Calculations on Mg2Nb16C9 (C2/m) (middle pair) with r²SCAN yield a d$_{min}$(Mg–Mg) of 4.355 Å.
With r²SCAN, we obtain for Au$_{4}$MgIn$_{7}$ (#38) (intermediate pair) a d$_{min}$(Mg–Mg) of 4.598 Å.
With r²SCAN, we obtain for MgAg$_{5}$Bi$_{2}$Se$_{8}$ (#1) (close dopant pair) a d$_{min}$(Mg–Mg) of 4.330 Å.
Calculations on Na$_{9}$Li$_{6}$Mg (#160) (intermediate pair) with PBEsol yield a d$_{min}$(Mg–Mg) of 6.436 Å.
With r²SCAN, we obtain for YMgZn$_{11}$ (#1) (dopants on mutually distant sites) a d$_{min}$(Mg–Mg) of 4.278 Å.